Crystal; Symmetry; Theory; Remark; Result
Nb6LiCl19; Pmma; r²SCAN+rVV10 shifted to the HSE06 gap; -; "calculated onset above band gap 0.08 eV; onset of direct absorption at 10 per μm 1.98 eV; direct absorption at 589 nm 15 per μm; efficiency of an ideal solar cell 0.5 μm thick by direct absorption 22.8 %"
Fe5HfB2; Immm; r²SCAN; metallic, and in good metals electrons carry most of the heat; "bulk over shear modulus 1.76; longitudinal sound speed 6.36 km/s; transverse sound speed 3.61 km/s; mean sound speed 4.01 km/s; Debye temperature 537 K; minimum lattice thermal conductivity 1.5 W/(m K)"